transition-state theory with Eckart tunneling on PW6B95-D3(BJ)//ωB97X-D3(BJ) predicts that the gas-phase reaction Hf(CH3O)3Cp + Si(NH2)4 → Hf(NHSi(NH2)3)(CH3O)3 + CpH (second reactant: a molecular model of an amino group; surface modeled: silicon nitride) (remark: not checked against measurements; another of the model's groups binds in the highest saddle, which may lie too low) has a log₁₀[k∞(100 °C)/(cm³ molec⁻¹ s⁻¹)] of -24.1, a log₁₀[k∞(200 °C)/(cm³ molec⁻¹ s⁻¹)] of -22.5, a log₁₀[k∞(300 °C)/(cm³ molec⁻¹ s⁻¹)] of -21.4 and a log₁₀[k∞(400 °C)/(cm³ molec⁻¹ s⁻¹)] of -20.5.